Simulation summary

Q: What does PBEsol give for the band of the Si-O stretch of O bonded to Ru and Si (one mode per cell) at the reacting site before the step O-H* + O-Ru(C5H5)* → (O)2Ru* + CpH (earlier: RuCp2 binds at O-H and loses Cp as CpH) on amorphous SiO₂ surface model (OH coverage = 4.1 nm⁻²) (1.5 nm² supercell) (remark: not checked against measurements; one small patch, and a learned potential made the glass; rough, from few k-points)?
A: The IR intensity per cell summed over both in-plane directions is 130 km/mol.